the aqueous oxidation of the Ga-P bond of Ga(OH)2(H2O)-PH2 (a cluster model of GaP) by H2O2, 3 further explicit waters, etchant at 1 mol/L, multistep oxidation; ωB97M-V/C-PCM//B3LYP-D4 (remark: this method missed its lab check; includes the metal's uptake of water; the metal may hold too few waters); Gibbs energy of the first transition state relative to the separated reactants (Ga-O forms and 2 H transfers, 25 °C) 29.3 kJ/mol; Gibbs energy of the first intermediate relative to the separated reactants (with the bond whole and a new group other than water on the metal, 25 °C) -6.9 kJ/mol; Gibbs energy of the second transition state relative to the separated reactants (H transfer, 25 °C) 62.9 kJ/mol; Gibbs energy of the second intermediate relative to the separated reactants (with the bond whole and a new group other than water on the metal, 25 °C) 8.0 kJ/mol
W–O bond cleavage in WO₂(OH)-OWO₂OH (WO₃ cluster model) by acetic acid in aqueous solution, pathway with the entering group first bound to the metal, at 1 M etchant with 3 more explicit waters; ωB97M-V/SMD//B3LYP-D4 (remark: this method missed its lab check; includes the metal's uptake of water; the metal may hold too few waters; forms with a further bridge, which can be much lower, were left out); Gibbs energy of the first transition state relative to the separated reactants (W-O forms, 25 °C) -26.4 kJ/mol; Gibbs energy of the first intermediate relative to the separated reactants (with the bond whole and a new group other than water on the metal, 25 °C) -43.1 kJ/mol; Gibbs energy of the second transition state relative to the separated reactants (H transfer, 25 °C) -25.6 kJ/mol; Gibbs energy of the second intermediate relative to the separated reactants (with the bond whole and a new group other than water on the metal, 25 °C) -28.5 kJ/mol; Gibbs energy of the third transition state relative to the separated reactants (W-O breaks, 25 °C) -0.7 kJ/mol
the aqueous cleavage of the Si-Br bond of Si(SiH3)3-Br (a cluster model of silicon after a halogen's etch) by HF2⁻, 2 further explicit waters, etchant at 1 mol/L, associative path; LC-ωPBE-D3(BJ)/SMD//B3LYP-D4 (remark: this method missed its lab check; no saddle was found, so a constrained structure stands in for it); Gibbs energy of the first transition state relative to the separated reactants (Si-F forms, 25 °C) 32.8 kJ/mol; Gibbs energy of the second transition state relative to the separated reactants (Si-Br breaks, 25 °C) -9.4 kJ/mol
hydrolysis of the Si–O bond of Si(CH₃)₂F-OSiH₃ (a low-k organosilicate cluster model) in aqueous solution, associative route in pure H₂O, 3 explicit waters in addition to the reactants; LC-ωPBE-D3(BJ)/SMD//B3LYP-D4 (remark: this method missed its lab check; no saddle was found, so a constrained structure stands in for it; in ωB97M-V/SMD it lies below a neighboring minimum, so is no barrier from that side); Gibbs energy of the first transition state relative to the separated reactants (Si-O forms, 25 °C) 87.3 kJ/mol
HF-mediated Si–N bond breaking with H₃O⁺ participation in the SiF₃-NHSiF₃ cluster model of SiN_x in aqueous media, explicit solvation by 3 extra waters, 1 molar etchant in preassociated form, associative channel; ωB97M-V/C-PCM//B3LYP-D4 (remark: this method missed its lab check; in ωB97M-V/SMD it lies below a neighboring minimum, so is no barrier from that side); Gibbs energy of the first transition state relative to the separated reactants (Si-F forms and H transfer, 25 °C) 51.6 kJ/mol
reaction of F⁻(aq) with the low-k SiOCH model cluster SiF₃-CH₃ that breaks the Si–C bond, 6 additional explicit water molecules, 1 M etchant, associative mechanism; ωB97M-V/SMD//B3LYP-D4 (remark: this method missed its lab check; no saddle was found, so a constrained structure stands in for it); Gibbs energy of the first transition state relative to the separated reactants (Si-F forms, 25 °C) 24.1 kJ/mol
the aqueous cleavage of the Si-Ge bond of Si(GeH3)(SiH3)(OH)-GeH3 (a cluster model of SiGe) by HF, 3 further explicit waters, etchant at 1 mol/L, associative path; r2SCAN-D4/SMD//B3LYP-D4 (remark: this method missed its lab check; in ωB97M-V/SMD it lies below a neighboring minimum, so is no barrier from that side); Gibbs energy of the first transition state relative to the separated reactants (Si-F forms and 2 H transfers, 25 °C) 49.5 kJ/mol
aqueous cleavage of the Si-O bond of SiF3-OAl(OH)3⁻ (a cluster model of a silicate of Al) by F⁻, 3 additional explicit water molecules, 1 M etchant, associative mechanism; LC-ωPBE-D3(BJ)/SMD//B3LYP-D4 (remark: this method missed its lab check; in ωB97M-V/SMD it lies below a neighboring minimum, so is no barrier from that side; continuum solvation is poor at so high a charge; includes the metal's uptake of water; the metal may hold too few waters; forms with a further bridge, which can be much lower, were left out); Gibbs energy of the first transition state relative to the separated reactants (Si-F forms, 25 °C) 43.1 kJ/mol
cleavage of the Si–O bond by H₃PO₄ in water for the Si(OSiH₃)(OH)₂-OSiH₃ cluster model of SiO₂, 3 additional explicit water molecules, 1 M etchant, associative mechanism; r2SCAN-D4/SMD//B3LYP-D4 (remark: this method missed its lab check); Gibbs energy of the first transition state relative to the separated reactants (Si-O forms and H transfer, 25 °C) 49.3 kJ/mol
the aqueous cleavage of the Si-O bond of Si(CH3)(OH)2-OSiH3 (a cluster model of a low-k organosilicate) by acid hydrolysis with H3O⁺, 4 further explicit waters, etchant at 1 mol/L, associative path; ωB97M-V/SMD//B3LYP-D4 (remark: this method missed its lab check; in ωB97M-V/SMD it lies below a neighboring minimum, so is no barrier from that side; probably too high, as the hydronium must stay beside the bond); Gibbs energy of the first transition state relative to the separated reactants (Si-O forms and 2 H transfers, 25 °C) 78.8 kJ/mol
H₃PO₄-assisted hydrolysis of the Si-O bond of SiH₃-OH in aqueous solution, 3 additional explicit water molecules, 1 M etchant, associative mechanism; LC-ωPBE-D3(BJ)/SMD//B3LYP-D4 (remark: this method missed its lab check; in ωB97M-V/SMD it lies below a neighboring minimum, so is no barrier from that side); Gibbs energy of the first transition state relative to the separated reactants (Si-O forms and H transfer, 25 °C) 47.3 kJ/mol; Gibbs energy of the second transition state relative to the separated reactants (Si-O breaks and H transfer, 25 °C) 47.9 kJ/mol
SiH(SiH₃)(OH)-H + H₂O₂ reaction (aqueous Si-H oxidation, cluster model of Si), multistep oxidation in 1 M etchant with 3 extra explicit solvent waters; DLPNO-CCSD(T)/CBS//B3LYP-D4 plus ωB97M-V/SMD solvation (remark: this method missed its lab check; in ωB97M-V/SMD it lies below a neighboring minimum, so is no barrier from that side); Gibbs energy of the first transition state relative to the separated reactants (Si-O forms and H transfer, 25 °C) 81.3 kJ/mol
aqueous oxidation of the Si-Sb bond of SiF3-SbH2 (a cluster model of antimony-doped silicon) by HO2⁻, multistep oxidation in 1 M etchant with 3 extra explicit solvent waters; PBE0-D3(BJ)/SMD//B3LYP-D4 (remark: this method missed its lab check; no saddle was found, so a constrained structure stands in for it); Gibbs energy of the first transition state relative to the separated reactants (Si-O forms, 25 °C) 22.7 kJ/mol
HF₂⁻/NH₄⁺ etching of the Si-H bond of the Si(GeH₃)₃-H cluster (model for SiGe) in water, explicit solvation by 3 extra waters, 1 molar etchant in preassociated form, associative channel; PBE0-D3(BJ)/SMD//B3LYP-D4 (remark: this method missed its lab check; no saddle was found, so a constrained structure stands in for it); Gibbs energy of the first transition state relative to the separated reactants (Si-F forms and H transfer, 25 °C) 73.8 kJ/mol
aqueous-phase reaction of H₂O₂ with the yttrium silicate model cluster Y(OH)₂(H₂O)–OSi(OH)₃ that breaks the Y–O bond but preserves the O–O bond, pathway with the entering group first bound to the metal, at 1 M etchant with 3 more explicit waters; PBE0-D3(BJ)/SMD//B3LYP-D4 (remark: this method missed its lab check; includes the metal's uptake of water; the metal may hold too few waters; forms with a further bridge, which can be much lower, were left out); Gibbs energy of the first transition state relative to the separated reactants (Y-O forms and H transfer, 25 °C) -17.4 kJ/mol; Gibbs energy of the intermediate relative to the separated reactants (with the bond whole and a new group other than water on the metal, 25 °C) -52.2 kJ/mol; Gibbs energy of the second transition state relative to the separated reactants (Y-O breaks, 25 °C) -17.2 kJ/mol
the aqueous oxidation of the Si-Ge bond of Si(GeH3)2F-GeH3 (a cluster model of SiGe) by HO2⁻, 3 further explicit waters, etchant at 1 mol/L, multistep oxidation; ωB97M-V/C-PCM//B3LYP-D4 (remark: this method missed its lab check; no saddle was found, so a constrained structure stands in for it; a structure keeps a stray imaginary mode); Gibbs energy of the first transition state relative to the separated reactants (Si-O forms, 25 °C) 30.4 kJ/mol